When the reaction O-H* + Cu(dmap)2 → O-Cu(dmap)* + Hdmap (first ligand exchange; dmap = 1-dimethylamino-2-propoxo) on hydroxylated α-Al2O3(0001), with 15.3 bridging OH per nm² (1.37 nm² cell) is calculated with r2SCAN+rVV10 (remark: not checked against measurements), the reactant adsorption energy (negative if bound) is -1.69 eV, the reaction energy from separated reactants to separated products is 0.17 eV, the E_rxn at the most stable site found (separated products vs. separated reactants) is -0.16 eV, the reaction energy to the adsorbed product state, referenced to the separated reactants, before desorption is -0.67 eV and the energy of desorption of the gaseous product is 0.84 eV.